Computed values

- NbAu2 (P6/mmm), Mn substituting for Nb, 1 in 9: HSE06 DOS within ~0.4 eV of E_F 0.295 states/eV per atom, spin polarization ratio near the Fermi energy 7.44 %, maximum site-projected spin moment 4.541 Bohr magnetons
- triclinic Al19 La7 Pt28 Sn2 (#1), far configuration: r²SCAN DOS within ~0.4 eV of E_F 0.276 states/eV per atom, pair interaction energy (negative = attractive) -1.219 eV
- monoclinic ordered Hf0.6Ti0.4C (#12): PBEsol DOS within ~0.4 eV of E_F 0.157 states/eV per atom
- FeRh4AuGa2 (P4/mmm), neutral Ga vacancy (next to 4 Au and 8 Rh), 32-atom cell: PBEsol DOS within ~0.4 eV of E_F 0.898 states/eV per atom, spin polarization ratio near the Fermi energy 6.38 %, maximum site-projected spin moment 3.089 Bohr magnetons
- Ta2GaC MAX phase (#194), point defect Mn(Ga), substitution level 1/8: r²SCAN DOS within ~0.4 eV of E_F 0.352 states/eV per atom, spin polarization ratio near the Fermi energy -2.67 %, M_tot per cell 3.408 Bohr magnetons, maximum site-projected spin moment 3.909 Bohr magnetons
- BaSi2 (P6/mmm), Cs substituting for Ba, 4.17% Cs: r2SCAN-L DOS within ~0.4 eV of E_F 0.540 states/eV per atom
- trigonal ordered Hf0.5Ti1.5AlC (#156), point defect Zr(Ti) (site 3 of 3), substitution level 1/12: HSE06 DOS within ~0.4 eV of E_F 0.262 states/eV per atom
- rhombohedral Co3 Cu1 Ta1 Ti1 (#160), point defect Hf(Ti), substitution level 1/4: HSE06 (remark: doubtful: the cells may differ in a second way, such as a distortion that only some of them made, so their differences needn't come from the stated change) DOS within ~0.4 eV of E_F 0.577 states/eV per atom
- orthorhombic Ag1 Al2 Mg1 Sr1 (#44), neutral point defect V(Sr), 25-atom supercell: r2SCAN+D3(BJ) DOS within ~0.4 eV of E_F 0.472 states/eV per atom
- LaPdSn (Pnma): PBEsol DOS within ~0.4 eV of E_F 0.702 states/eV per atom, Hill shear modulus 29.12 GPa, E_VRH 78.60 GPa, Hill-averaged Poisson ratio 0.349, longitudinal wave velocity of the polycrystalline aggregate 3.842 km s⁻¹, isotropic aggregate V_S 1.848 km s⁻¹
- tetragonal La2 Mg1 Si2 (#127), point defect Ca(La), substitution level 1/12: BEEF-vdW DOS within ~0.4 eV of E_F 0.456 states/eV per atom
- cubic F6 Fr2 W1 (#225), point defect Nb(W), substitution level 1/4: r²SCAN DOS within ~0.4 eV of E_F 0.929 states/eV per atom
- hexagonal B2 La1 Ni8 Zr1 (#191), neutral point defect V(B), 36-atom supercell: vdW-DF DOS within ~0.4 eV of E_F 0.632 states/eV per atom
- LaGeI (P-3m1), neutral Ge vacancy, 24-atom cell: LDA (remark: doubtful) DOS within ~0.4 eV of E_F 0.322 states/eV per atom
- tetragonal N5 Ti4 (#87): HSE06 DOS within ~0.4 eV of E_F 0.195 states/eV per atom
- tetragonal ordered CaRh2In0.5Ga1.5 (#115), neutral point defect V(Ga) (5-fold site), 30-atom supercell: N12 DOS within ~0.4 eV of E_F 0.502 states/eV per atom
- monoclinic Hf2 N6 Ti3 Zr1 (#8): r²SCAN DOS within ~0.4 eV of E_F 0.371 states/eV per atom
- tetragonal As1 Cu1 Ge1 Zr1 (#129), point defect Si(Ge), 25% Si-doped: LDA DOS within ~0.4 eV of E_F 0.227 states/eV per atom
- delta-Pd2Al3 (P-3m1), Ag substituting for Pd, 1 in 18: SOGGA DOS within ~0.4 eV of E_F 0.234 states/eV per atom
- monoclinic C4 Ti2 V3 (#12): LDA DOS within ~0.4 eV of E_F 0.427 states/eV per atom
- hexagonal In1 N2 S1 Ti4 (#187), point defect Tl(In), substitution level 1/4: vdW-DF3-opt1 DOS within ~0.4 eV of E_F 0.506 states/eV per atom
- YZnNiGe2 (I-4m2), Zr substituting for Y, 1 in 5: PBEsol DOS within ~0.4 eV of E_F 0.254 states/eV per atom
- tetragonal Ga1 Rh2 V1 (#123), neutral point defect Ga(Rh), 32-atom supercell: HSE12s DOS within ~0.4 eV of E_F 0.372 states/eV per atom
- tetragonal Al1 O6 Sr2 Zr1 (#139), point defect N(O), substitution level 1/18: HSEsol DOS within ~0.4 eV of E_F 0.135 states/eV per atom
- hexagonal Cu1 Rh3 (#187): vdW-DF3-opt1 DOS within ~0.4 eV of E_F 1.472 states/eV per atom
- cubic Ga7 Ni3 (#229), point defect Pt(Ni), substitution level 1/12: HSE06 DOS within ~0.4 eV of E_F 0.193 states/eV per atom
- monoclinic Mo2 S10 Ta2 W1 (#8): rev-vdW-DF2 DOS within ~0.4 eV of E_F 0.346 states/eV per atom
- Hf2RuSi2 (C2/m): r²SCAN DOS within ~0.4 eV of E_F 0.440 states/eV per atom
- cubic Ga1 N2 Ti7 (#225), point defect P(N), substitution level 1/8: MS0 (remark: doubtful: the average over energy may be far from the value at the Fermi level itself, and can even change the other way) DOS within ~0.4 eV of E_F 0.829 states/eV per atom
- cubic Fe4 Ga1 Sc1 (#216), neutral point defect V(Fe), 24-atom supercell: PBEsol DOS within ~0.4 eV of E_F 0.944 states/eV per atom, spin polarization ratio near the Fermi energy -13.85 %, M_tot per cell 22.45 Bohr magnetons, maximum site-projected spin moment 1.728 Bohr magnetons
- hexagonal NbB2, point defect Br(B), 12.5% Br-doped: LDA DOS within ~0.4 eV of E_F 0.413 states/eV per atom
- tetragonal Bi2 Sb1 Zr4 (#122): MS0 DOS within ~0.4 eV of E_F 0.732 states/eV per atom